Computed values

ensemble Monte Carlo (on r2SCAN's valleys corrected by HSE06) gives rhombohedral Sn$_{2}$PbBaO$_{6}$ (space group R3, No. 146) (bands: hse06, direction: fastest, kelvin: 300, field: 100, length: 50) a maximum electron drift velocity of 1.92 10⁷ cm/s, a field E at which electron v$_{d}$ reaches 90% of v$_{max}$ of 290 kV/cm, an electric field at peak electron drift velocity of 380 kV/cm, a relative decrease in electron velocity between the peak-velocity field and twice that field of 37 %, an electron v$_{d}$ (100 kV/cm) of 0.80 10⁷ cm/s and an average electron energy at 100 kV/cm of 0.050 eV.
ensemble Monte Carlo (on r2SCAN's valleys corrected by HSE06) gives AgHg2GaS4 (space group I-42m) (bands: hse06, direction: fastest, kelvin: 300, field: 100, length: 50) a maximum electron drift velocity of 1.91 10⁷ cm/s, a field E at which electron v$_{d}$ reaches 90% of v$_{max}$ of 28 kV/cm, an electric field at peak electron drift velocity of 37 kV/cm, a relative decrease in electron velocity between the peak-velocity field and twice that field of 29 %, an electron v$_{d}$ (100 kV/cm) of 1.14 10⁷ cm/s and an average electron energy at 100 kV/cm of 1.142 eV.
Monte Carlo on r2SCAN's valleys predicts that inverse spinel magnesium orthostannate (space group Imma, No. 74) (bands: r2scan, direction: fastest, kelvin: 300, field: 100, length: 50) has a maximum electron drift velocity of 2.43 10⁷ cm/s, a field E at which electron v$_{d}$ reaches 90% of v$_{max}$ of 450 kV/cm, an electric field at peak electron drift velocity of 620 kV/cm, a relative decrease in electron velocity between the peak-velocity field and twice that field of 26 %, an electron v$_{d}$ (100 kV/cm) of 1.19 10⁷ cm/s and an average electron energy at 100 kV/cm of 0.055 eV.
ensemble Monte Carlo (on r2SCAN's valleys corrected by HSE06, with an input set by hand) predicts that 2H-zinc monoselenide (bands: hse06, direction: fastest, kelvin: 300, field: 100, length: 50, alpha: 0.77) (remark: with an input chosen by hand) has a maximum electron drift velocity of 1.80 10⁷ cm/s, a field E at which electron v$_{d}$ reaches 90% of v$_{max}$ of 22 kV/cm, an electric field at peak electron drift velocity of 29 kV/cm, a relative decrease in electron velocity between the peak-velocity field and twice that field of 33 %, an electron v$_{d}$ (100 kV/cm) of 0.87 10⁷ cm/s and an average electron energy at 100 kV/cm of 1.091 eV.
ensemble Monte Carlo (on r2SCAN's valleys corrected by HSE06) gives tetragonal Sn$_{2}$Zn$_{3}$P$_{4}$Te (space group I-4m2, No. 119) (bands: hse06, direction: fastest, kelvin: 300, field: 100, length: 50) a maximum electron drift velocity of 1.13 10⁷ cm/s, a field E at which electron v$_{d}$ reaches 90% of v$_{max}$ of 15 kV/cm, a relative decrease in electron velocity between the peak-velocity field and twice that field of 8 %, an electron v$_{d}$ (100 kV/cm) of 0.92 10⁷ cm/s, an average electron energy at 100 kV/cm of 0.427 eV and a mean electron velocity over the first 50 nm of travel (E = 100 kV/cm) of 1.90 10⁷ cm/s.
ensemble Monte Carlo (on r2SCAN's valleys corrected by HSE06) gives 6H-GaP (space group P63mc) (bands: hse06, direction: fastest, kelvin: 300, field: 100, length: 50) a maximum electron drift velocity of 1.14 10⁷ cm/s, a field E at which electron v$_{d}$ reaches 90% of v$_{max}$ of 63 kV/cm, a relative decrease in electron velocity between the peak-velocity field and twice that field of 11 %, an electron v$_{d}$ (100 kV/cm) of 1.13 10⁷ cm/s, an average electron energy at 100 kV/cm of 0.145 eV and a mean electron velocity over the first 50 nm of travel (E = 100 kV/cm) of 1.23 10⁷ cm/s.
ensemble Monte Carlo (on r2SCAN's valleys corrected by HSE06) gives HgCdZn2S4 (space group I-42m) (bands: hse06, direction: fastest, kelvin: 300, field: 100, length: 50) a maximum electron drift velocity of 1.90 10⁷ cm/s, a field E at which electron v$_{d}$ reaches 90% of v$_{max}$ of 45 kV/cm, an electric field at peak electron drift velocity of 58 kV/cm, a relative decrease in electron velocity between the peak-velocity field and twice that field of 31 %, an electron v$_{d}$ (100 kV/cm) of 1.46 10⁷ cm/s and an average electron energy at 100 kV/cm of 0.884 eV.
ensemble Monte Carlo (on r2SCAN's valleys corrected by HSE06) predicts that orthorhombic Al$_{3}$In$_{4}$P$_{7}$ (space group Imm2, No. 44) (bands: hse06, direction: fastest, kelvin: 300, field: 100, length: 50) has a maximum electron drift velocity of 0.98 10⁷ cm/s, a field E at which electron v$_{d}$ reaches 90% of v$_{max}$ of 48 kV/cm, a relative decrease in electron velocity between the peak-velocity field and twice that field of 7 %, an electron v$_{d}$ (100 kV/cm) of 0.98 10⁷ cm/s, an average electron energy at 100 kV/cm of 0.145 eV and a mean electron velocity over the first 50 nm of travel (E = 100 kV/cm) of 1.08 10⁷ cm/s.
ensemble Monte Carlo (on r2SCAN's valleys corrected by HSE06) predicts that orthorhombic InHgAgS$_{3}$ (space group C222$_{1}$, No. 20) (bands: hse06, direction: fastest, kelvin: 300, field: 100, length: 50) has a maximum electron drift velocity of 1.90 10⁷ cm/s, a field E at which electron v$_{d}$ reaches 90% of v$_{max}$ of 25 kV/cm, an electric field at peak electron drift velocity of 34 kV/cm, a relative decrease in electron velocity between the peak-velocity field and twice that field of 31 %, a mean electron velocity over the first 50 nm of travel (E = 100 kV/cm) of 3.29 10⁷ cm/s and an electron mobility parallel to the electric field (Monte Carlo) of 830 cm² V⁻¹ s⁻¹.
ensemble Monte Carlo (on r2SCAN's valleys corrected by HSE06) predicts that corundum-type indium sulphide (bands: hse06, direction: fastest, kelvin: 300, field: 100, length: 50) has a maximum electron drift velocity of 2.31 10⁷ cm/s, a field E at which electron v$_{d}$ reaches 90% of v$_{max}$ of 31 kV/cm, a mean electron velocity over the first 50 nm of travel (E = 100 kV/cm) of 3.51 10⁷ cm/s and an electron mobility parallel to the electric field (Monte Carlo) of 970 cm² V⁻¹ s⁻¹.
ensemble Monte Carlo (on r2SCAN's valleys corrected by HSE06) predicts that rhombohedral InMg$_{3}$AsSe$_{3}$ (space group R3m, No. 160) (bands: hse06, direction: fastest, kelvin: 300, field: 100, length: 50) has a maximum electron drift velocity of 2.18 10⁷ cm/s, a field E at which electron v$_{d}$ reaches 90% of v$_{max}$ of 27 kV/cm, a mean electron velocity over the first 50 nm of travel (E = 100 kV/cm) of 3.57 10⁷ cm/s and an electron mobility parallel to the electric field (Monte Carlo) of 1100 cm² V⁻¹ s⁻¹.
ensemble Monte Carlo (on r2SCAN's valleys corrected by HSE06) gives Be5ZnAs2Se3 (space group I-4m2) (bands: hse06, direction: fastest, kelvin: 300, field: 100, length: 50) (remark: with couplings borrowed from higher states, still rising where the simulation ends) a maximum electron drift velocity of 0.44 10⁷ cm/s.
ensemble Monte Carlo (on r2SCAN's valleys corrected by HSE06) gives trigonal Zn$_{2}$MgSe$_{2}$S (space group P3m1, No. 156) (bands: hse06, direction: fastest, kelvin: 300, field: 100, length: 50) a maximum electron drift velocity of 1.96 10⁷ cm/s, a field E at which electron v$_{d}$ reaches 90% of v$_{max}$ of 42 kV/cm, an electric field at peak electron drift velocity of 53 kV/cm, a relative decrease in electron velocity between the peak-velocity field and twice that field of 33 %, an electron v$_{d}$ (100 kV/cm) of 1.36 10⁷ cm/s and an average electron energy at 100 kV/cm of 0.871 eV.
ensemble Monte Carlo (on r2SCAN's valleys corrected by HSE06, with an input set by hand) gives trigonal platinum disulphide (space group P-3m1, No. 164) (bands: hse06, direction: fastest, kelvin: 300, field: 100, length: 50, screening: 0.058) (remark: with an input chosen by hand, with couplings borrowed from higher states) a maximum electron drift velocity of 0.82 10⁷ cm/s, a field E at which electron v$_{d}$ reaches 90% of v$_{max}$ of 130 kV/cm, a relative decrease in electron velocity between the peak-velocity field and twice that field of 8 %, an electron v$_{d}$ (100 kV/cm) of 0.68 10⁷ cm/s, an average electron energy at 100 kV/cm of 0.066 eV and a mean electron velocity over the first 50 nm of travel (E = 100 kV/cm) of 0.66 10⁷ cm/s.
ensemble Monte Carlo (on r2SCAN's valleys corrected by HSE06, with an input set by hand) gives monoclinic ZnCdHg$_{2}$SeS$_{3}$ (space group Cm, No. 8) (bands: hse06, direction: fastest, kelvin: 300, field: 100, length: 50, deformation: 2) (remark: with an input chosen by hand) a maximum electron drift velocity of 1.90 10⁷ cm/s, a field E at which electron v$_{d}$ reaches 90% of v$_{max}$ of 24 kV/cm, an electric field at peak electron drift velocity of 32 kV/cm, a relative decrease in electron velocity between the peak-velocity field and twice that field of 29 %, an electron v$_{d}$ (100 kV/cm) of 1.02 10⁷ cm/s and an average electron energy at 100 kV/cm of 1.030 eV.
ensemble Monte Carlo (on r2SCAN's valleys corrected by HSE06) predicts that MgIn2S4 (space group Imma) (bands: hse06, direction: fastest, kelvin: 300, field: 100, length: 50) has a maximum electron drift velocity of 1.96 10⁷ cm/s, a field E at which electron v$_{d}$ reaches 90% of v$_{max}$ of 52 kV/cm, a relative decrease in electron velocity between the peak-velocity field and twice that field of 20 %, an electron v$_{d}$ (100 kV/cm) of 1.81 10⁷ cm/s, an average electron energy at 100 kV/cm of 0.503 eV and a mean electron velocity over the first 50 nm of travel (E = 100 kV/cm) of 2.39 10⁷ cm/s.